CH3CH2OH* → CH3CHOH* + H* on Ir(111) with 1.9 hfac ligands per nm² preadsorbed (1.61 nm² cell, hfac: hexafluoroacetylacetonate) was studied in RPBE//rev-vdW-DF2 (remark: the barrier may be too high, as the path starts above the reactants' lowest state; the clean surface's cell may differ in width), where its TS energy shift, covered minus clean surface, gas-referenced equals 0.46 eV.